Simulation summary

CaAgF4 (I4/mcm); r²SCAN; volume per atom: 13.7 Å^3/atom
YZrP2 (R-3m, no. 166); r2SCAN+D3(BJ); volume per atom: 20.1 Å^3/atom